Crystal  Symmetry  Case  Theory  Remark  Result
zinc-blende SiC  -  B_C–P_Si complex, most stable geometry for each charge state  DFT (r2SCAN)  not checked against measurements  lowest principal elastic dipole moment at charge +1 and E_F = E_v (positive sign: defect expands the lattice) -2.2 eV; median eigenvalue of P_ij for q = +1 and E_F = E_v (positive = lattice expansion) 5.6 eV; largest principal value of the elastic dipole tensor in charge state +1 with the Fermi level at the VBM (positive for lattice expansion) 6.8 eV
wurtzite AlN  P63mc, #186  Mo_Al defect, most stable geometry for each charge state  DFT (r2SCAN)  not checked against measurements  lowest principal elastic dipole moment at charge +1 and E_F = E_v (positive sign: defect expands the lattice) 6.2 eV; median eigenvalue of P_ij for q = +1 and E_F = E_v (positive = lattice expansion) 6.2 eV; largest principal value of the elastic dipole tensor in charge state +1 with the Fermi level at the VBM (positive for lattice expansion) 9.1 eV
monoclinic HfO2  -  H_i defect, most stable geometry for each charge state  hybrid DFT (HSE06)  not checked against measurements  lowest principal elastic dipole moment at charge -1 and E_F = E_v (positive sign: defect expands the lattice) -2.3 eV; median eigenvalue of P_ij for q = -1 and E_F = E_v (positive = lattice expansion) 2.9 eV; largest principal value of the elastic dipole tensor in charge state -1 with the Fermi level at the VBM (positive for lattice expansion) 8.9 eV
c-Si  -  Ga_Si–N_Si complex, most stable geometry for each charge state  DD-r2SCAN  -  minimum principal component of the elastic dipole tensor for q = 0 (positive = expansive) -13.6 eV; median of the three elastic dipole tensor eigenvalues for the defect with charge 0 (positive when the crystal tends to expand) -13.6 eV; largest principal value of the elastic dipole tensor in charge state 0 (positive for lattice expansion) -5.8 eV